Formula & Space group & System & Theory & Remark & Surface energy [J/m²] \\
\hline
AlMg$_{2}$NaS$_{4}$(100) surface & I$\bar{4}$2m & film thickness 9.0 Å & DFT-HSE06 & - & 0.77 \\
Ba3ZnN2O & P4/mmm & (110) surface, 8.6 Å film & SevenNet-0+D3(BJ) (machine-learned potential) & - & 0.47 \\
ordered W$_{0.75}$Mo$_{0.25}$(100) surface & I4/mmm & film thickness 8.9 Å & PET-OMat-S (machine-learned potential) & - & 3.09 \\
InI2 & Pnna & (001) surface, 11.0 Å film & DFT-r2SCAN & - & 0.04 \\
Ta$_{2}$La$_{3}$N$_{6}$(101) surface & I4/mmm & film thickness 7.9 Å & HISS & doubtful: it includes the strain energy of another functional's geometry & 1.34 \\
Sr$_{2}$SbBr(101) surface & I4$_{1}$/amd & film thickness 17.5 Å & r2SCAN+D4+SOC & - & 0.47 \\
SnAu$_{2}$In$_{2}$(010) surface & P2$_{1}$/m & film thickness 7.1 Å & BEEF-vdW & doubtful: it includes the strain energy of another functional's geometry & 0.45 \\
Y$_{2}$Te$_{3}$ (diyttrium tritelluride) & Fddd & (100) slab, film thickness 8.6 Å & HISS & doubtful: it includes the strain energy of another functional's geometry & 0.71 \\